First-principles data

| Compound | Space group | Method | Remark | ΔH_mix relative to AgInSe2 (R-3m) and AgGaSe2 (R-3m) [meV atom⁻¹] |
|---|---|---|---|---|
| monoclinic Ag3In2GaSe6 | C2/m, #12 | hybrid DFT (HSE06) | doubtful: it includes the strain energy of another functional's geometry | 5.511 |